Calculated properties

We ran r²SCAN+U on MgInCrO4 (P4122) and found that its √⟨u_c²⟩ of Mg at 298 K is 0.072 Å, its Mg RMS displacement ⊥ c at 298 K is 0.070 Å, its √⟨u_c²⟩ of In at 298 K is 0.067 Å, its In RMS displacement ⊥ c at 298 K is 0.065 Å, its √⟨u_c²⟩ of Cr at 298 K is 0.058 Å and its Cr RMS displacement ⊥ c at 298 K is 0.058 Å.